First-principles data

| Crystal | Symmetry | Case | Theory | Remark | Result |
|---|---|---|---|---|---|
| orthorhombic CaAg | Cmcm, No. 63 | - | r2SCAN+SOC | not checked against measurements | ballistic conductance per area (across the (111) plane) 0.572 ×10¹⁵ S/m²; ballistic conductance per area (mean over all planes) 0.547 ×10¹⁵ S/m² |
| cuprite (copper(I) oxide) | - | zirconium substitutional on copper (ZrCu) | r2SCAN with HSE06 band edges | a further charge may be stable | highest stable charge 3 e; lowest stable charge 1 e |